Computed values

PBEsol run on calcium palladium hydride CaPdH2 (space group R-3m) (remark: without LO-TO splitting) finished: highest-frequency Γ mode without LO–TO splitting = 1861 1/cm
HISS run on intermetallic MgIn3 (space group I4/mmm), using the TiIn3 cell parameters (remark: without LO-TO splitting) finished: highest-frequency Γ mode without LO–TO splitting = 242 1/cm
SevenNet-0 (machine-learned potential) run on Na2ZnGeS3Te (space group Cm), using the Ag2ZnGeS3Te cell parameters (remark: without LO-TO splitting) finished: highest-frequency Γ mode without LO–TO splitting = 365 1/cm
PBEsol run on InB4NAs4 (space group R3m) (remark: without LO-TO splitting) finished: highest-frequency Γ mode without LO–TO splitting = 954 1/cm